{"formula": "C₁₆H₂₂O₈", "sg": "P1̄, No. 2", "xc": "rVV10", "remark": "without LO-TO splitting", "top optical phonon [cm-1]": 3084}
{"formula": "Pt₂FeCo", "sg": "Imm2, No. 44", "xc": "DFT (LDA)", "remark": "without LO-TO splitting", "top optical phonon [cm-1]": 291}
{"formula": "C₄H₁₁NO₂Te", "sg": "Pmn2₁, No. 31", "xc": "r2SCAN+D3(BJ)", "remark": "without LO-TO splitting", "top optical phonon [cm-1]": 3319}
{"formula": "La₂Rh₃Hg", "sg": "R3̄m, No. 166", "xc": "DFT-PBEsol", "remark": "without LO-TO splitting", "top optical phonon [cm-1]": 241}
{"formula": "TiRhPdGa", "sg": "F4̄3m, No. 216", "xc": "PET-OMat-S (machine-learned potential)", "remark": "without LO-TO splitting", "top optical phonon [cm-1]": 204}
{"formula": "fluorite-type nickel disilicide", "xc": "DFT-PBEsol", "remark": "without LO-TO splitting", "top optical phonon [cm-1]": 330}
{"formula": "RuRhP", "sg": "F-43m", "xc": "PET-OMat-S (machine-learned potential)", "remark": "without LO-TO splitting", "top optical phonon [cm-1]": 334}
{"formula": "Fe₂InN", "sg": "P6₃/mmc, No. 194", "xc": "SevenNet-0 (machine-learned potential)", "remark": "without LO-TO splitting", "top optical phonon [cm-1]": 164}